reaction Ni(tmeda)Cl2* → Ni(tmeda)Cl* + Cl* on Ni/Si-terminated NiSi(111) precovered with 5.2 Cl per nm², 1.54 nm² cell, tmeda: tetramethylethylenediamine by harmonic transition-state theory on optB88-vdW//rev-vdW-DF2 (remark: the same calculation in rev-vdW-DF2 missed its lab check on clean surfaces' barriers; the layer rearranges into a higher form than its reference, and a lower one may exist; the search may have missed a lower arrangement of the layer; may be too fast, as any rise to the separated fragments isn't counted) => log10 of the forward rate constant in s⁻¹ (200 °C) 12.2, log10 of the forward rate constant in s⁻¹ (300 °C) 12.3, log10 of the forward rate constant in s⁻¹ (400 °C) 12.4
CH₃CH₂CHC* → CH₃CHCHC* + H*, Al/Cu-terminated η2-CuAl(001), axes b < c < a by harmonic transition-state theory on optB88-vdW//rev-vdW-DF2 (remark: the same calculation in rev-vdW-DF2 missed its lab check on barriers) => log10 of the forward rate constant in s⁻¹ (200 °C) 3.1, log10 of the forward rate constant in s⁻¹ (300 °C) 4.8, log10 of the forward rate constant in s⁻¹ (400 °C) 6.0, log10 of the backward rate constant in s⁻¹ (300 °C, per site at unit coverages) 4.7
Co(tmeda)Cl₂(ads) + Al(ads) → Co(tmeda)Cl(ads) + AlCl(ads) on Co(0001), tmeda: tetramethylethylenediamine by harmonic transition-state theory on RPBE//rev-vdW-DF2 (remark: a bond is so stretched that an adsorbate may be little more than its pieces; only an estimate, as no saddle converged) => log10 of the forward rate constant in s⁻¹ (200 °C, per site at unit coverages) 12.8, log10 of the forward rate constant in s⁻¹ (300 °C, per site at unit coverages) 12.9, log10 of the forward rate constant in s⁻¹ (400 °C, per site at unit coverages) 12.9
dissociation of adsorbed O₃ into adsorbed O₂ and O on the Rh(211) surface precovered with 1.7 MeCp ligands per nm², slab cell with a surface area of 1.78 nm² by harmonic transition-state theory on RPBE//rev-vdW-DF2 (remark: an adsorbed state may be short-lived; it may split as it lands; the layer has a lower arrangement that the search missed; no saddle was found on the path) => log10 of the forward rate constant in s⁻¹ (200 °C) 10.0, log10 of the forward rate constant in s⁻¹ (300 °C) 10.6, log10 of the forward rate constant in s⁻¹ (400 °C) 11.1